Relaxed structures from a DFT study of the reaction SiH4(g) + Cl* → SiH3* + HCl(g) (exchange with a surface group; the two bonds swap partners) at a surface Ge atom on Cl-covered Ge(110)

They can include metastable forms and reference structures, such as a clean host or a free molecule. Learned potentials proposed many of the starting structures, and made any amorphous part.

A slab (Cl12Ge60H16Si), relaxed in r2SCAN+rVV10 with the first 24 atoms held:
89
Lattice="12.0007 0 0 0 11.3144 0 0 0 27.5" pbc="T T F"
H 0 0.889 6
H 4 0.889 6
H 8.001 0.889 6
H 2 3.354 6
H 6 3.354 6
H 10.001 3.354 6
H 0 6.546 6
H 4 6.546 6
H 8.001 6.546 6
H 2 9.011 6
H 6 9.011 6
H 10.001 9.011 6
Ge 0 0 7.257
Ge 4 0 7.257
Ge 8.001 0 7.257
Ge 2 4.243 7.257
Ge 6 4.243 7.257
Ge 10.001 4.243 7.257
Ge 0 5.657 7.257
Ge 4 5.657 7.257
Ge 8.001 5.657 7.257
Ge 2 9.9 7.257
Ge 6 9.9 7.257
Ge 10.001 9.9 7.257
Ge -0.001 1.422 9.22
Ge 4 1.422 9.22
Ge 8 1.422 9.22
Ge 0 7.08 9.218
Ge 4 7.08 9.217
Ge 8 7.079 9.22
Ge 1.999 2.832 9.252
Ge 6 2.833 9.253
Ge 10 2.833 9.252
Ge 2 8.49 9.253
Ge 6 8.49 9.253
Ge 10 8.49 9.253
Ge -0.001 5.655 11.187
Ge 4 5.654 11.185
Ge 8 5.656 11.193
Ge -0.001 11.312 11.192
Ge 3.999 11.313 11.192
Ge 8 11.311 11.189
Ge 1.999 4.247 11.262
Ge 6 4.247 11.263
Ge 10 4.247 11.262
Ge 2 9.905 11.262
Ge 5.999 9.905 11.263
Ge 10 9.905 11.264
Ge 0 1.434 13.148
Ge 3.999 1.435 13.148
Ge 8 1.434 13.143
Ge 4 7.094 13.136
Ge 7.999 7.094 13.148
Ge 11.999 7.095 13.138
Ge 1.999 2.818 13.273
Ge 6 2.815 13.272
Ge 10 2.815 13.27
Ge 1.999 8.474 13.271
Ge 5.999 8.476 13.274
Ge 9.999 8.477 13.275
Ge 4 5.647 15.057
Ge 7.999 5.649 15.076
Ge 11.996 5.651 15.064
Ge 0.002 11.306 15.08
Ge 3.998 11.307 15.078
Ge 7.999 11.309 15.074
Ge 1.997 4.322 15.229
Ge 5.999 4.316 15.229
Ge 9.999 4.316 15.226
Ge 2.001 9.97 15.234
Ge 6 9.975 15.233
Ge 10 9.977 15.236
Cl 0.013 1.223 16.833
Cl 3.994 1.223 16.832
Cl 7.993 1.234 16.822
Cl 4.015 6.901 16.796
Cl 8.004 6.875 16.833
Cl 11.988 6.891 16.81
Cl 2.004 3.792 17.314
Cl 5.984 3.784 17.314
Cl 10.009 3.772 17.307
Cl 2.005 9.419 17.313
Cl 6.004 9.438 17.317
Cl 9.995 9.437 17.319
H 1.8 6.613 19.447
H 3.79 5.295 19.85
H 3.915 7.714 19.869
Si 3.071 6.541 20.205
H 2.781 6.549 21.658

A slab (Cl12Ge60H16Si), relaxed in r2SCAN+rVV10 with the first 24 atoms held:
89
Lattice="12.0007 0 0 0 11.3144 0 0 0 27.5" pbc="T T F"
H 0 0.889 6
H 4 0.889 6
H 8.001 0.889 6
H 2 3.354 6
H 6 3.354 6
H 10.001 3.354 6
H 0 6.546 6
H 4 6.546 6
H 8.001 6.546 6
H 2 9.011 6
H 6 9.011 6
H 10.001 9.011 6
Ge 0 0 7.257
Ge 4 0 7.257
Ge 8.001 0 7.257
Ge 2 4.243 7.257
Ge 6 4.243 7.257
Ge 10.001 4.243 7.257
Ge 0 5.657 7.257
Ge 4 5.657 7.257
Ge 8.001 5.657 7.257
Ge 2 9.9 7.257
Ge 6 9.9 7.257
Ge 10.001 9.9 7.257
Ge 0 1.422 9.221
Ge 4 1.422 9.219
Ge 8 1.422 9.22
Ge 0 7.079 9.22
Ge 4 7.079 9.221
Ge 8 7.079 9.22
Ge 2 2.832 9.251
Ge 6 2.832 9.252
Ge 10 2.832 9.251
Ge 2 8.489 9.252
Ge 6 8.488 9.251
Ge 10 8.489 9.252
Ge -0.001 5.655 11.19
Ge 4 5.655 11.192
Ge 8.001 5.654 11.191
Ge -0.001 11.312 11.192
Ge 4 11.312 11.189
Ge 8 11.313 11.19
Ge 1.999 4.247 11.26
Ge 6 4.247 11.261
Ge 10.001 4.246 11.261
Ge 2 9.905 11.261
Ge 6.001 9.905 11.259
Ge 10 9.905 11.261
Ge 0 1.434 13.149
Ge 4 1.435 13.143
Ge 8 1.435 13.146
Ge 4 7.094 13.146
Ge 8.001 7.092 13.146
Ge 11.999 7.093 13.145
Ge 1.999 2.815 13.266
Ge 6 2.817 13.27
Ge 10.001 2.816 13.27
Ge 1.998 8.473 13.27
Ge 6.001 8.473 13.266
Ge 10 8.475 13.27
Ge 8 5.649 15.075
Ge 0.001 5.65 15.073
Ge 4 5.651 15.074
Ge 0.002 11.306 15.08
Ge 3.999 11.303 15.068
Ge 7.999 11.306 15.075
Ge 2.001 4.316 15.219
Ge 6 4.317 15.226
Ge 10.002 4.318 15.225
Ge 2 9.97 15.229
Ge 6 9.972 15.222
Ge 10 9.974 15.229
Cl 0.003 1.208 16.843
Cl 4.003 1.203 16.831
Cl 7.994 1.214 16.834
Cl 0.006 6.872 16.833
Cl 3.991 6.856 16.844
Cl 8.003 6.867 16.836
Cl 2.005 3.761 17.297
Cl 5.991 3.765 17.304
Cl 10.001 3.765 17.303
Cl 2.008 9.427 17.31
Cl 5.998 9.412 17.298
Cl 9.999 9.421 17.307
H 4.309 2.346 19.562
H 2.191 3.185 20.383
Si 3.529 2.684 20.774
H 4.243 3.732 21.539
H 3.375 1.474 21.614

A slab (Cl11Ge60H15Si), relaxed in r2SCAN+rVV10 with the first 24 atoms held:
87
Lattice="12.0007 0 0 0 11.3144 0 0 0 27.5" pbc="T T F"
H 0 0.889 6
H 4 0.889 6
H 8.001 0.889 6
H 2 3.354 6
H 6 3.354 6
H 10.001 3.354 6
H 0 6.546 6
H 4 6.546 6
H 8.001 6.546 6
H 2 9.011 6
H 6 9.011 6
H 10.001 9.011 6
Ge 0 0 7.257
Ge 4 0 7.257
Ge 8.001 0 7.257
Ge 2 4.243 7.257
Ge 6 4.243 7.257
Ge 10.001 4.243 7.257
Ge 0 5.657 7.257
Ge 4 5.657 7.257
Ge 8.001 5.657 7.257
Ge 2 9.9 7.257
Ge 6 9.9 7.257
Ge 10.001 9.9 7.257
Ge 2 2.819 9.217
Ge 6.001 2.821 9.221
Ge 10 2.817 9.214
Ge 2.001 8.475 9.212
Ge 6 8.476 9.214
Ge 10.001 8.486 9.228
Ge 0 1.409 9.253
Ge 4.001 1.41 9.255
Ge 7.999 1.409 9.254
Ge 4.001 7.066 9.256
Ge 8.002 7.069 9.254
Ge 11.999 7.069 9.255
Ge 2.004 4.245 11.182
Ge 5.997 4.243 11.193
Ge 9.999 4.244 11.177
Ge 2.003 9.9 11.176
Ge 5.999 9.897 11.182
Ge 10.001 9.913 11.205
Ge 0.01 0.001 11.271
Ge 7.991 0.001 11.272
Ge -0.001 5.65 11.264
Ge 4 5.652 11.269
Ge 8 5.65 11.261
Ge 4.002 11.309 11.269
Ge 10 2.793 13.117
Ge 2.002 8.445 13.112
Ge 5.997 8.437 13.117
Ge 2.026 2.84 13.156
Ge 5.983 2.839 13.174
Ge 10 8.464 13.155
Ge 4.003 1.421 13.289
Ge 7.981 1.441 13.281
Ge 0.021 1.453 13.272
Ge 3.996 7.058 13.296
Ge 8.007 7.07 13.279
Ge 11.995 7.073 13.282
Ge 10.003 4.222 15.042
Ge 1.98 9.902 15.019
Ge 6.006 9.882 15.036
Ge 2.091 4.308 15.073
Ge 5.907 4.315 15.09
Ge 10.003 9.914 15.082
Ge 0.015 5.538 15.222
Ge 7.993 5.539 15.221
Ge 3.998 11.204 15.242
Ge 7.992 11.237 15.228
Ge -0.001 11.259 15.218
Ge 3.996 5.778 15.404
Cl 2.043 2.942 16.742
Cl 1.873 8.597 16.733
Cl 9.998 2.939 16.764
Cl 5.916 3.004 16.805
Cl 6.08 8.577 16.76
Cl 10.026 8.699 16.848
Cl 0.039 0.44 17.316
Cl 4.003 0.371 17.343
Cl 7.937 0.453 17.315
Cl 8.118 6.083 17.308
Cl 11.967 6.055 17.323
Si 4.054 6.167 17.803
H 5.387 5.673 18.204
H 3.838 7.551 18.241
H 2.985 5.269 18.292
